Calculated properties

[DFT-PBEsol] Co (Fm-3m), solute Cu on the (111) surface, unreconstructed, with the B step (close-packed, with a triangular microfacet), on the vicinal (332) surface with terraces 11.3 Å wide, one Cu per 7.3 Å of step, with Cu in place of a top-layer Co atom at the step's foot (remark: converged only to about 0.04 eV): ΔΦ relative to the clean surface = 0.03 eV
[DFT-PBEsol] Cu (Fm-3m), solute Pd on the (100) surface, unreconstructed, with the step along [011], on the vicinal (9 -1 1) surface with terraces 11.4 Å wide, one Pd per 7.6 Å of step, with Pd in place of a step-edge Cu atom (remark: converged only to about 0.04 eV): ΔΦ relative to the clean surface = 0.08 eV
[DFT-PBEsol] Ir (#225), atomic nitrogen adsorbed on the (111) surface, N in a mid-terrace hcp site on unreconstructed vicinal (332), coordinated to 3 terrace Ir, close-packed B-type steps (triangular microfacet), terrace width 12.5 Å, one N per 8.1 Å of step (remark: converged only to about 0.04 eV): ΔΦ relative to the clean surface = 0.03 eV